With transition-state theory on r²SCAN+rVV10, we obtain for HfCl4 adsorbed on bare NiSi(010) surface, indexed in Pnma with b as the shortest axis (in-plane cell area 1.13 nm², pressure of the gas 10 Pa) (remark: not checked against measurements; includes a rearrangement of the surface; the slab has a lower form) a log10 of the equilibrium fractional coverage by the intact molecule, ignoring reactions (250 °C) of 0.0.
With RPBE//rev-vdW-DF2, we obtain for Co(CH2CHCH)_ads → Co_ads + CH2CHCH_ads on Co/Si-terminated CoSi(100) an activation barrier from the adsorbed reactant of 1.40 eV.
Calculations on Sc3P (Pnma, No. 62) (r2SCAN-relaxed structure, c < a < b) with LAK yield a ballistic conductance per area (across the (111) plane) of 0.113 ×10¹⁵ S/m².
Calculations on Si–N bond cleavage by aqueous OH⁻ in the silicon nitride cluster model Si(NHSiH3)3-NH2 (3 additional explicit water molecules, 1 M etchant, associative mechanism) with ωB97M-V/C-PCM//B3LYP-D4 (remark: this method missed its lab check; ωB97M-V's Si-N barriers are far below those from measured etch rates) yield a Gibbs energy barrier at 25 °C (largest rise from the reactants or any minimum reached first) of 57.9 kJ/mol and a log10 of the Eyring rate per bond in s⁻¹ (25 °C, 1 mol/L of etchant) of 2.6.
Calculations on the gas-phase dissociation Zn(allyl)2 → Zn(allyl) + allyl with PBE0-D3(BJ)//ωB97X-D3(BJ) (remark: not checked against measurements) yield a bond dissociation energy at 0 K of 2.19 eV.
Calculations on a Ru atom (in O4Ru; bonded to 4 O, and to Si of the surface) of reacted RuO4 (split into Ru (on Si) and 4 × O (on Si)) on Si(100)-(2×1) with two Cl atoms per dimer, one at each end (0.85 nm⁻² coverage) with r²SCAN ΔSCF on r²SCAN+rVV10 geometries (remark: not checked against measurements; other products may be lower; less sure, as electrons probably drifted into a level that the hole pulls down; less sure for a transition metal in a compound) yield a core-level Ru 3d5/2 binding-energy shift (relative to Ru bonded to 4 O in gaseous RuO4) of -11.13 eV and a final-state (screening) part of the Ru 3d5/2 shift (relative to Ru bonded to 4 O in gaseous RuO4) of -3.47 eV.
Calculations on the reaction SiH4(g) → SiH3* + H* (dissociative adsorption) at two neighbouring top atoms (bare Si and bare Si) on 4H-polytype SiC(0001) otherwise covered by H (periodic surface cell, 0.98 nm²) with ωB97M-V//r²SCAN+rVV10 (remark: not checked against measurements; its electronic state is in doubt) yield a reaction energy (from the separated reactants to the product) of -3.46 eV.
With optB88-vdW//r²SCAN+rVV10, we obtain for bis(cyclopentadienyl)dihydridomolybdenum adsorbed on a full inhibitor layer of acetylacetone (enol) (bound by Hacac + NH2* → C5H7O2* + NH3; 3.4 per nm²), less one molecule per cell, on a-Si3N4 with 4.3 NH2/nm² and 4.3 NH/nm² (simulation cell cross-section 1.16 nm²) (remark: not checked against measurements; one patch of a glass that a learned potential made; the slab has a lower form) a molecular adsorption energy (negative if bound) of -0.93 eV.
With LAK on r²SCAN geometries, we obtain for a Zn atom (bonded to 4 O at 1.91 to 2.12 Å) in InGaZnO4 (amorphous, low density, 5.53 g/cm³) (quenched, defect-free, sample ID 3) (remark: such values missed their lab check; a learned potential made the glass) a quadrupole coupling C_Q of ⁶⁷Zn of 23.3 MHz.
Calculations on the dissociation of SiBrI* into SiBr* and I* on the Si-terminated TiSi(210) surface (lattice parameters b < c < a) with r²SCAN+rVV10//rev-vdW-DF2 (remark: the same calculation in rev-vdW-DF2 missed its lab check) yield an activation barrier from the adsorbed reactant of 0.18 eV.
With optB88-vdW//rev-vdW-DF2, we obtain for SiCl3CH3 adsorbed on Si-terminated tetragonal WSi2(112) (remark: the same calculation in rev-vdW-DF2 missed its lab check on binding energies) a harmonic free energy of adsorption at 10 Pa (200 °C) of 0.67 eV, a harmonic free energy of adsorption at 10 Pa (300 °C) of 0.90 eV and a harmonic free energy of adsorption at 10 Pa (400 °C) of 1.14 eV.
With ωB97X-D3(BJ), we obtain for gaseous N2H4 a dipole moment of 2.04 D.
Calculations on a single Ru interstitial in amorphous SiO2 containing one OH group for every six Si atoms (charge state +1, averaged over cells) with r²SCAN+rVV10 on r²SCAN geometries (remark: not checked against measurements; the glass is a bond-switching model; an electronic state is unsure) yield a barrier to migrate 10 Å from its lowest site of 1.43 eV.
Calculations on the removal of one surface atom as InCl2(g) on initially bare InP(110), after adsorbing 10.9 Cl per nm² (1.47 nm² cell) with r²SCAN+rVV10 (remark: not checked against measurements; a rebuilt layer, which a real surface needn't reach; an upper bound) yield a removal energy (at the easiest site found, with any ligands taken from the surface) of 3.03 eV.
Calculations on an unsupported MgO(110) film (NaCl structure, Fm-3m, 10 cation layers) (2×2 cell, with 1 × (O replaced by 2 Cl) on each face per 50 Å² cell) with one-shot HSE06 on r²SCAN+rVV10 orbitals and geometries (remark: not checked against measurements; the k-mesh can miss a band edge) yield an electron affinity (from the bulk band edge, mean of both faces) of 1.27 eV.
Calculations on the gas-phase reaction TaF5 + CH3OH → Ta(CH3O)F4 + HF with ωB97X-D3(BJ) yield an activation entropy at 298 K and 1 bar (from separated reactants, singlet path) of -155.0 J/(mol K) and a zero-point contribution to the activation enthalpy (from separated reactants, singlet path) of -1.4 kJ/mol.